DFT results

HSE06 on r2SCAN geometries gives antimony-doped silicon (Fd-3m) with a substitutional dopant concentration of 9.2×10²⁰ cm⁻³ (1.85 at.%) (neutral dopants in a periodic supercell, undoped r2SCAN lattice parameters, without SOC) (remark: not checked against measurements) an E_F − E_C (undoped host with the same number of electrons in jellium) of 0.269 eV.

rev-vdW-DF2 gives cyclo[CH(O)CHCHCHCH](ads) → CHCHCHCHCHO(ads) on Ir(111) a C–C separation in the transition state of the bond undergoing scission of 2.16 Å, a magnitude of the imaginary vibrational wavenumber at the saddle point, slab kept rigid of 398 cm^-1, a net Bader charge on the adsorbate in the activated complex of -0.46 e and a ZPE difference between transition state and initial state of -0.08 eV.

HSE06 gives Dy-site P (P_Dy) in bixbyite dysprosium sesquioxide (substitutional 8a site bonded to 6 O, mean bond length at the site 2.28 Å, atoms exchanged with the pure elemental phases) (remark: the guest's 4f shell is frozen; not checked against measurements) a midgap formation energy of 5.36 eV, a most stable charge state with the Fermi level at midgap of 2 e, an E_form at the VBM (q = +2) of -0.12 eV and an E_form at the VBM (q = 0) of 6.56 eV.

r2SCAN+rVV10 gives a vacuum-separated HfO2 (001) slab containing 6 cation layers and constructed from the monoclinic structure (space group P21/c) (biaxially strained by -3%, no adsorbates) (remark: not checked against measurements) an in-plane stress σ along the 4.93 Å cell vector (bulk reference at the same strain, + tensile, − compressive) of -14.52 GPa, a yy component of the bulk stress tensor at equal strain (x along the 4.93 Å cell vector, z along the film normal, positive for tension) of -13.69 GPa, a magnitude of the in-plane shearing stress parallel to the cell's 4.93 Å side in a bulk crystal under identical strain of 0.00 GPa, a surface excess stress parallel to the cell edge of length 4.93 Å (positive values indicate tension) of 4.24 N/m, a tension-positive surface stress at right angles to the cell's 4.93 Å side of 6.20 N/m and a magnitude of the shear component of the surface stress along the 4.93 Å axis of 5.49 N/m.

ωB97X-D3(BJ) gives gaseous TeHI (name: hydridoiodotellurium) a ZPE correction of 0.191 eV.

r2SCAN gives an O atom (neighbours Ga at 1.85 Å (which has 4 O), In at 2.20 Å (4 O), In at 2.22 Å (5 O), In at 2.32 Å (4 O); 2.76 Å from the defect) at an O vacancy holding one H (charge 0; as H on metal; the missing O was bonded to 1 In, 1 Ga and 1 Zn; nearest metals In at 1.7 Å, Zn at 2.2 Å, Zn at 3.2 Å, In at 3.4 Å and Ga at 3.4 Å) in a-InGaZnO4 at a low density of 4.75 g/cm³ (remark: a learned potential made the glass; this form is never the stable one in HSE06) a local s spin magnetization inside the PAW sphere of 0.006 electrons and a p-orbital spin population in the atom's PAW sphere of 0.043 electrons.

r2SCAN gives Ru_Ir in a-Ir45Ta55 (averaged over the different sites) (remark: this method missed its lab check; a learned potential made the glass; only 2 sites gave a value; sites were chosen for an easy hop of the host's atom) a vacancy-hop activation energy relative to Ir self-diffusion (migration barrier difference minus binding energy) of -0.06 eV.

RPBE//rev-vdW-DF2 gives the reaction CH3CH2CH2CH* → CH3CH2CH2C* + H* on Mo(110) (remark: not checked against measurements) a ΔE_r (each adsorbed species calculated separately) of -0.73 eV.

RPBE//rev-vdW-DF2 gives CH3CH2CHC(a) → CH3CHCHC(a) + H(a) on the W(110) facet an activation energy (E_a) relative to the adsorbed reactant state of 0.40 eV.

DD-RSH-CAM + a hydrogenic model with r2SCAN's band mass predicts that Cu at an interstitial site (Cu_i) in alpha-gallium mononitride (remark: a lower state may be missing; less sure for a partly filled d or f shell; this method missed its lab check) has an E(+/0) - E_VBM of 3.61 eV and an E_CBM - E(+/0) of 0.03 eV.

r2SCAN predicts that a Si vacancy defect (v_Si) in Ni3Si (trinickel silicide) [#221] has a relaxation volume in a 128-site supercell of -2.5 Å3.

HISS predicts that an O vacancy with added N near the interface of amorphous Al2O3 on amorphous InGaZnO4 (5.1 Å into the amorphous Al2O3 from interface 2) (remark: one site in one model; not checked against measurements) has a binding energy of N relative to a free N atom (positive if bound), charge state 0 before and after binding of 5.31 eV.

HSE06 + one-dimensional multiphonon theory predicts that a vacancy of B in cubic BAs [F-43m] (net spin 3 μB at charge 0 and 2 μB at charge -1) (remark: the spin is unsure; from an extrapolated curve; other routes probably dominate; such values missed their lab check badly, and real capture can be far faster) has a direct multiphonon hole capture cross-section at 300 K, charge state -1 of 3.2e-20 cm², a direct multiphonon hole capture cross-section at 150 K, charge state -1 of 1.5e-22 cm², a direct multiphonon hole capture cross-section at 450 K, charge state -1 of 9.1e-19 cm², a hole capture coefficient C_p at 300 K by direct multiphonon capture, initial charge state -1 of 5.4e-13 cm³/s and an apparent activation energy E_σ for hole capture at charge -1, from the cross-section near 300 K of 0.22 eV.

r2SCAN gives an O vacancy holding one H in amorphous Ga-Zn oxide (Ga:Zn = 1:2) (mean over sites) (remark: a learned potential made the glass; not checked against measurements; the RPA puts such levels lower in energy; some of its traps are shallow in r2SCAN, and may ionise in a larger cell) an E_CBM - E(+/-) of -0.61 eV and a depth of the ε(+1/-1) transition level below the CBM, after any downhill hop at each charge of -0.68 eV.

DD-PBE0 on HSE06 geometries predicts that Sb on N's site in beta-Si3N4 [P63/m] (charge +1, spin 1/2, on the N site with 3 Si at a mean 1.74 Å, about Cs symmetry) (remark: this charge is never the stable one) has a total spin population on the N atoms of 0.42 electrons, a total spin population on the Sb atoms of 0.36 electrons and a total spin population on the Si atoms of 0.21 electrons.

ωB97M-V/SMD//B3LYP-D4 with no outer waters predicts that the aqueous equilibrium [GaF4(H2O)2]⁻ + F⁻ ⇌ [GaF5]²⁻ + 2 H2O (remark: this method missed its lab check; the method's mean absolute error on like measurements is 8.1 log units) has a binding constant expressed as log10 K at 25 °C of 12.3 and a standard Gibbs free energy of reaction at 25 °C of -70.2 kJ mol⁻¹.

r2SCAN ΔSCF on r2SCAN+rVV10 geometries gives a C atom (in a molecule with no bond to the surface; bonded to 3 H and C) of intact adsorbed BuSH on α-cristobalite SiO2(101) slab with single (Q3) silanols at a coverage of 4.9 nm⁻² (areal coverage of 0.61 per square nanometer) (remark: not checked against measurements) a core-level C 1s binding-energy shift (relative to C bonded to 3 H and C in gaseous BuSH) of -0.70 eV, an initial-state part of the C 1s shift (relative to C bonded to 3 H and C in gaseous BuSH) of 0.05 eV and a final-state (screening) part of the C 1s shift (relative to C bonded to 3 H and C in gaseous BuSH) of -0.75 eV.

HSE06 gives Zn at a substitutional site (Zn_C) in cubic diamond (carbon) (minimum-energy configuration at every charge state) a thermodynamic transition level ε(-1/-2) relative to the valence band maximum at a hydrostatic volumetric strain of -1.5% of 3.046 eV, a thermodynamic transition level ε(-1/-2) relative to the valence band maximum at a hydrostatic volumetric strain of +1.5% of 3.013 eV, an E_v-referenced -1/-2 charge-state transition energy at -2% biaxial strain in the (001) plane, most favourable orientation of 3.027 eV, an E_v-referenced -1/-2 charge-state transition energy at +2% biaxial strain in the (001) plane, most favourable orientation of 2.888 eV, an ε(-1/-2) − E_VBM for the lowest-energy orientation under [110] uniaxial stress at -1% strain of 3.063 eV and an ε(-1/-2) − E_VBM for the lowest-energy orientation under [110] uniaxial stress at +1% strain of 2.997 eV.

LDA gives polar Pca2₁ Hf0.5Zr0.5O2 containing Y on 6.25% of cation sites together with compensating O-site vacancies on 1.56% of O sites (uniform switching through the tetragonal structure, (001) film, ε_biax = -2%, one quasirandom Hf15Zr15Y2O63 cell) (remark: not checked against measurements) an energy barrier for polarization reversal of 35.5 meV per formula unit, a reaction energy of polarization switching, E_final − E_initial, without dopant rearrangement of 16.6 meV per formula unit and a ½ΔP on switching, c-axis component of 55.3 μC cm⁻².

r2SCAN-D4/SMD//B3LYP-D4 predicts that the aqueous cleavage of the Si-N bond of SiF3-N(SiH3)2 (a cluster model of silicon nitride) by water (helped by H2SO4) (3 further explicit waters, etchant at 1 mol/L, its parts already together, associative path) (remark: this method missed its lab check; the change with temperature is unreliable; ωB97M-V's Si-N barriers are far below those from measured etch rates) has a decadic logarithm of the Eyring–Polanyi rate per bond in s⁻¹ at 80 °C with the pre-formed etchant complex at 1 mol dm⁻³ of 4.6 and a decadic logarithm of the Eyring–Polanyi rate per bond in s⁻¹ at 160 °C with the pre-formed etchant complex at 1 mol dm⁻³ of 4.3.

scalar-relativistic CCSD(T) predicts that the Ne–S pair (neutral atoms, isolated) (for the lowest-energy unrestricted determinant found) (remark: unlike r2SCAN's) has a net unpaired electron count at an internuclear distance of 0.15 Å of 0.00, a net unpaired electron count at an internuclear distance of 0.2 Å of 0.00, a net unpaired electron count at an internuclear distance of 0.25 Å of 0.00, a net unpaired electron count at an internuclear distance of 0.3 Å of 0.00, a net unpaired electron count at an internuclear distance of 0.35 Å of 0.00 and a net unpaired electron count at an internuclear distance of 1.8 Å of 0.00.

r2SCAN+rVV10//rev-vdW-DF2 gives the dissociation of adsorbed Ti(CH3)(NH3)Cl3 into adsorbed Ti(CH3)(NH2)Cl3 and H on the N/Ti-terminated TiN(100) surface (remark: this method puts whole depositions too far uphill) a ΔE_r (each adsorbed species calculated separately) of 0.37 eV.

PBE0-D3(BJ) gives the gas-phase reaction SiF3(StBu) → SiF3(SH) + Me2C=CH2 (remark: not checked against measurements) a ΔrH(298 K) of 86.3 kJ mol⁻¹ and a reaction entropy ΔS_r (298 K, 1 bar) of 186 J/(mol K).

binary-encounter-Bethe (BEB) theory on Hartree-Fock orbitals with an ωB97M-V threshold gives gaseous ReBr (name: rhenium monobromide) (remark: not checked against measurements; Hartree-Fock's electronic state may differ from DFT's; a ground state's spin is unsure) a Maxwellian EII rate coefficient at kT_e = 2 eV of 5.8e-16 m³/s, a Maxwellian EII rate coefficient at kT_e = 3 eV of 3.8e-15 m³/s, a Maxwellian EII rate coefficient at kT_e = 5 eV of 2e-14 m³/s and a Maxwellian EII rate coefficient at kT_e = 10 eV of 8.5e-14 m³/s.

rev-vdW-DF2 gives substitutional As at a site 3.6 Å below the Cu(100) surface a height of As relative to the top atomic plane of the clean surface of -3.53 Å, an off-site relaxation distance of arsenic of 0.03 Å, a closest arsenic–copper contact distance of 2.58 Å, an AIM atomic charge q_As of -0.24 e and a Δr_max (host atoms) of 0.10 Å.

r2SCAN predicts that a freestanding 1.95 nm (001) film of MoSi2 (moly disilicide) [#139] (slab of 15 atomic layers cleaved to leave Si 1.29 Å above the underlying Mo plane on each face) (remark: this method missed its lab check on elements' work functions) has a work function of 4.60 eV.

B2GP-PLYP-D3(BJ)//ωB97X-D3(BJ) predicts that the gas-phase dissociative ionization e⁻ + ZnH(SMe) → Zn(SMe)⁺ + H + 2 e⁻ (remark: not checked against measurements) has a 0 K thermochemical limit for the reaction of 10.95 eV.

PBE0-D3(BJ) gives the gas-phase reaction MoHF3 → MoF2 + HF (remark: not checked against measurements) a ΔrH(298 K) of 201.6 kJ mol⁻¹ and a reaction entropy ΔS_r (298 K, 1 bar) of 144 J/(mol K).

HSE06 on r2SCAN geometries predicts that a Zn atom (bonded to 4 O; 2.46 Å from the defect) at an O vacancy holding one H (charge +1; as H on metal; the missing O was bonded to 2 In and 2 Zn; nearest metals Zn at 1.8 Å, In at 2.1 Å, In at 2.3 Å, Zn at 2.5 Å and In at 3.1 Å) in amorphous InGaZnO_x (In/Ga/Zn molar ratio 1/1/2) (remark: such values missed their lab check; a learned potential made the glass) has a C_Q (e²qQ/h) of ⁶⁷Zn of 28.3 MHz.

LAK on r2SCAN geometries gives an In atom (bonded to 5 O; 2.86 Å from the defect) at interstitial H (charge +1; as a hydroxyl; nearest metals In at 2.7 Å, In at 2.8 Å, In at 2.9 Å, In at 2.9 Å and In at 3.0 Å) in amorphous InGaZnO_x (In/Ga/Zn molar ratio 2/3/1) (remark: such values missed their lab check, which had only other elements; a learned potential made the glass) a quadrupole coupling constant C_Q of ¹¹⁵In of 315 MHz.

scalar-relativistic r2SCAN gives an isolated pair of neutral Si and Tc atoms (lowest electronic state found, relative to the separate atoms) (remark: not checked against measurements; r2SCAN's free Tc atom has a configuration that isn't the lowest in CCSD(T)) a pair interaction energy at an interatomic distance of 1.5 Å of 7.221 eV, a pair interaction energy at an interatomic distance of 1.6 Å of 2.760 eV, a pair interaction energy at an interatomic distance of 1.8 Å of -1.942 eV and a pair interaction energy at an interatomic distance of 2 Å of -3.605 eV.

r2SCAN gives a Ga atom (bonded to 4 O; to 5 O without the defect; 2.29 Å from the defect) at an O vacancy (charge 0; the missing O was bonded to 2 In and 1 Ga; nearest metals In at 1.7 Å, In at 1.9 Å, Ga at 2.3 Å, In at 3.3 Å and In at 3.7 Å) in amorphous InGaZnO_x (In/Ga/Zn molar ratio 3/1/2) (remark: such values missed their lab check; a learned potential made the glass; it may ionize in a larger cell; the sign means little, as η is near 1) a ⁷¹Ga C_Q of -21.9 MHz and a quadrupolar asymmetry parameter η_Q of 0.93.